HSE06 gives the point defect Zr<sub>Al</sub> in wurtzite aluminum nitride (charge -1, spin 1, about C3v symmetry, nucleus: Al with 4 N at 1.89 to 1.92 Å, 4.58 Å from the atom with the most spin) (remark: the isotropic part lacks core polarization) a ²⁷Al Fermi contact coupling A<sub>iso</sub> of -2.64 MHz and a ²⁷Al dipolar hyperfine coupling b (A<sub>∥</sub> = a<sub>iso</sub> + 2b) of -0.19 MHz.

PBEsol on HSE06 geometries gives the Hf<sub>Al</sub>–Hf<sub>Al</sub> complex in α-alumina (charge -1, spin 1/2, about Ci symmetry, nucleus: Al with 6 O at 1.84 to 2.00 Å, 2.91 Å from the atom with the most spin, mean of 2 alike) (remark: the isotropic part lacks core polarization) a ²⁷Al Fermi contact coupling A<sub>iso</sub> of 11.4 MHz and a ²⁷Al dipolar hyperfine coupling b (A<sub>∥</sub> = a<sub>iso</sub> + 2b) of 0.39 MHz.